Computed values

## AuBr₂Na (R3̄m), at 2 GPa
DFT-PBEsol results
calculated band gap: 0.77 eV

## GeSSe (P3m1)
PBE+D3(BJ) results
C44: 11.01 GPa